DFT results

When Zr2MnRh(110) [P4/mmm] (9.0 Å film) is calculated with HISS, the magnetization M is 0.62 Bohr magnetons per atom. When Co2P2O7(010) [P2_1/c] (9.7 Å film) is calculated with r2SCAN+rVV10 (remark: not the ground state), the magnetization M is 0.55 Bohr magnetons per atom. When TaCo5 [Cmmm] is calculated with r²SCAN, the magnetization M is 1.08 Bohr magnetons per atom. When PdNi5 [P-3m1] is calculated with r2SCAN+rVV10, the magnetization M is 0.68 Bohr magnetons per atom. When CeSbTe(001) [P4/nmm] (9.0 Å film) is calculated with r²SCAN, the magnetization M is 0.30 Bohr magnetons per atom. We ran LDA+U on TmPtP [P-6m2] and found that its magnetization M is 0.44 Bohr magnetons per atom. When MnFe3PtNi3(010) [Imm2] (9.0 Å film) is calculated with r²SCAN, the magnetization M is 1.97 Bohr magnetons per atom. When CoAl3(10-10) [P-3m1] (14.6 Å film) is calculated with r²SCAN, the magnetization M is 0.23 Bohr magnetons per atom. When Ir2BiO6 [P-31m] is calculated with r2SCAN+rVV10 (remark: not the ground state), the magnetization M is 0.26 Bohr magnetons per atom. We ran r²SCAN on Fe2HfSi2(010) [Pbcm] (6.9 Å film) (remark: doubtful) and found that its magnetization M is 0.29 Bohr magnetons per atom. We ran r²SCAN on Mn2TiS4 [C2/m] and found that its magnetization M is 1.10 Bohr magnetons per atom. When FePt3Ga(010) [C2/c] (7.2 Å film) is calculated with r²SCAN, the magnetization M is 0.85 Bohr magnetons per atom. We ran LDA+U on ScGa2CrO6 [R3] and found that its magnetization M is 0.30 Bohr magnetons per atom. When Ca2CuF8 [C2/m] is calculated with HSE06, the magnetization M is 0.09 Bohr magnetons per atom. When IrRhCoCu(11-20) [P3m1] (4.0 Å film) is calculated with optB88-vdW, the magnetization M is 0.59 Bohr magnetons per atom. We ran PBEsol on L10 FeNi(110) [P4/mmm] (8.7 Å film) and found that its magnetization M is 1.68 Bohr magnetons per atom. We ran r²SCAN on MnFe3Ni(11-20) [R3m] (7.3 Å film) and found that its magnetization M is 2.50 Bohr magnetons per atom. We ran HSE06 on Fe7Co2(0001) [P-3m1] (21.8 Å film) (remark: doubtful: the cells may be in different spin or electronic states, so their differences needn't come from the stated change) and found that its magnetization M is 2.64 Bohr magnetons per atom. We ran PBEsol on CrPdAs(10-10) [P-62m] (22.4 Å film) and found that its magnetization M is 0.99 Bohr magnetons per atom. We ran AM05 on LaYMo2O8 [I-4m2] and found that its magnetization M is 0.16 Bohr magnetons per atom. When PtNi2 [C2/m] is calculated with r2SCAN+rVV10, the magnetization M is 0.68 Bohr magnetons per atom. We ran LDA on the (10-10) surface of Co2Ni2Cu [P-3m1] (8.5 Å film) and found that its magnetization M is 0.90 Bohr magnetons per atom. We ran HISS on NiAgCu4 [P-3m1] and found that its magnetization M is 0.16 Bohr magnetons per atom. We ran SOGGA on Co2Ni3Cu2 [I4mm] and found that its magnetization M is 0.71 Bohr magnetons per atom. We ran HSE06 on LiFeO3(100) [Pnna] (4.8 Å film) (remark: not the ground state) and found that its magnetization M is 0.60 Bohr magnetons per atom. We ran r²SCAN on CoPtAl6 [Cm] and found that its magnetization M is 0.18 Bohr magnetons per atom. We ran r2SCAN+rVV10 on the (001) surface of FeZn2 [Cmcm] (6.3 Å film) and found that its magnetization M is 0.88 Bohr magnetons per atom. We ran r2SCAN+rVV10 on a 2D sheet of VOBr2 [Immm] (1 layer) and found that its magnetization M is 0.25 Bohr magnetons per atom. When HCoOCl [P6_3mc] is calculated with PBEsol, the magnetization M is 0.75 Bohr magnetons per atom. When the (110) surface of MoMnIrSi [F-43m] (4.2 Å film) is calculated with TM (remark: doubtful), the magnetization M is 0.60 Bohr magnetons per atom. We ran r²SCAN on Fe4Ni(10-11) [R-3m] (4.2 Å film) and found that its magnetization M is 2.52 Bohr magnetons per atom. We ran r²SCAN on YMn3AlGa3O12 [R-3] (remark: not the ground state) and found that its magnetization M is 0.60 Bohr magnetons per atom.